DFT results

Sr₆IrPt (P3̄1c), neutral Sr on the Pt site, 32-atom supercell, referenced to the pure elements by MS2 (remark: doubtful: it includes the strain energy of another functional's geometry) => formation enthalpy 2.68 eV
Cs2MnSnTe4 (Fddd), (001) surface, 12.7 Å film by r²SCAN => largest local magnetic moment (spin contribution) 4.202 μB
(101̄1) BaMg₂Ag₂Ga₂ surface (R3̄m), 7.8 Å slab by optB88-vdW => DOS near E_F (about ±0.2 eV) 0.542 states/eV per atom
Na₅PuO₆ (C2/m), neutral vacant O site (site 1 of 2), calculated in a cell of 36 atoms by GGA-PBEsol (remark: doubtful) => largest local magnetic moment (spin contribution) 2.236 μB
ReFeP, slab cut parallel to the (010) plane, thickness ≈ 8 Å by GGA-PBEsol => DOS near E_F (about ±0.2 eV) 0.882 states/eV per atom, spin polarization around the Fermi energy -18.38 %, largest local magnetic moment (spin contribution) 1.602 μB
TaRh2 (Cmmm) by optB88-vdW => DOS near E_F (about ±0.2 eV) 0.536 states/eV per atom
Sc₂Ir₃Rh₃B₄ (P2/m) by HISS => DOS near E_F (about ±0.4 eV) 0.202 states/eV per atom
Ta5MoIr6 (Pm) by r²SCAN => formation energy per atom -0.60 eV per atom